Computed values

Q: What does MS-PBEl give for hcp Ru ((0001)-plane biaxial strain: -1.6%) (remark: doubtful)?
A: The energy relative to the unstrained cell is 16.93 meV/atom.

Task: estimate the PET-OMAD-S (machine-learned potential) result for In2Ga3As4Sb [I-4m2] (+2% strain along the [100] axis, no transverse cell relaxation).
Answer: energy relative to the unstrained cell 2.989 meV/atom and uniaxial stress, positive in tension 1.805 GPa

Task: estimate the SevenNet-l3i5+D3(BJ) (machine-learned potential) result for ScBi3Sb2Te9 [P3m1] (uniaxial strain ε = +1% along [11-20]).
Answer: energy relative to the unstrained cell 0.340 meV/atom and uniaxial stress, positive in tension 0.340 GPa

Q: What does DFT-r2SCAN give for Na2CrO4 [R-3] (+1% biaxial strain parallel to (0001), zero out-of-plane strain)?
A: The energy relative to the unstrained cell is 0.723 meV/atom and the mean in-plane stress, positive in tension is 0.762 GPa.

Task: estimate the r2SCAN+rVV10 result for TaNb3As2P2 [Cm] (+2.25% biaxial strain in the (001) plane).
Answer: energy relative to the unstrained cell 15.55 meV/atom and mean in-plane stress, positive in tension 6.597 GPa

Task: estimate the DFT-PBEsol result for ordered Ge1.5Si1.5N4 [R3] (uniaxial strain ε = +1.5% along [0001]).
Answer: energy relative to the unstrained cell 2.742 meV/atom and uniaxial stress, positive in tension 6.020 GPa

Q: What does SevenNet-l3i5 (machine-learned potential) give for TiW2Mn [P4/nmm] ((001)-plane biaxial strain: -1.2%)?
A: The energy relative to the unstrained cell is 2.872 meV/atom and the mean in-plane stress, positive in tension is -2.512 GPa.

Task: estimate the GFN1-xTB (tight binding) result for Ga3Al2P4Sb [R3m] (-2.25% biaxial strain parallel to (11-20), zero out-of-plane strain).
Answer: energy relative to the unstrained cell 12.13 meV/atom and mean in-plane stress, positive in tension -3.961 GPa

Task: estimate the HSE06+D3 result for InSe [C2/m] (uniaxial strain ε = +2% along [100]).
Answer: energy relative to the unstrained cell 2.487 meV/atom and uniaxial stress, positive in tension 1.325 GPa

Task: estimate the PET-MAD-S 1.6 (machine-learned potential) result for MgCdZnHgTe4 [Pmm2] (+1% uniaxial strain along [010]).
Answer: energy relative to the unstrained cell 0.444 meV/atom and uniaxial stress, positive in tension 0.424 GPa

Task: estimate the DFT-r2SCAN result for Ag2GeSiTe4 [Fmm2] (uniaxial strain ε = -1% along [001]).
Answer: energy relative to the unstrained cell 0.272 meV/atom and uniaxial stress, positive in tension -0.255 GPa

Q: What does BEEF-vdW give for BaNiO3 [P63mc] (+2.25% biaxial strain in the (0001) plane)?
A: The energy relative to the unstrained cell is 6.881 meV/atom and the mean in-plane stress, positive in tension is 3.685 GPa.

Task: estimate the EAM (force field) result for ZrTaMo4 [Cmmm] (shear strain of +1.2% between the [010] and [001] directions).
Answer: energy relative to the unstrained cell 0.742 meV/atom and shear stress 1.183 GPa

Q: What does DFT-r2SCAN give for TaMo7 [P4/mmm] (uniaxial strain ε = -1.6% along [110])?
A: The energy relative to the unstrained cell is 5.501 meV/atom and the uniaxial stress, positive in tension is -6.789 GPa.

Task: estimate the PET-MAD-S 1.6 (machine-learned potential) result for Sc3TiPd4 [I4/mmm] (+2% biaxial strain in the (001) plane, other dimensions held).
Answer: energy relative to the unstrained cell 9.809 meV/atom and mean in-plane stress, positive in tension 4.335 GPa

Q: What does DFT-r2SCAN give for Sc2GeO5 [C2/c] (uniaxial strain ε = +1% along [010])?
A: The energy relative to the unstrained cell is 0.741 meV/atom and the uniaxial stress, positive in tension is 1.877 GPa.